Calculated properties

Calculations on a Ti-on-Zr substitution (Ti_Zr) in monoclinic zirconium dioxide (charge -2, spin 1, about C1 symmetry, nucleus: Zr with 7 O at 1.98 to 2.32 Å, 3.93 Å from the atom with the most spin) with DD-PBE0 on HSE06 geometries (remark: hardly checked against measurements for such a metal; the isotropic part is numerically unsure by about 3 MHz; the isotropic part lacks core polarization) yield a ⁹¹Zr Fermi contact term A_iso of 1.62 MHz.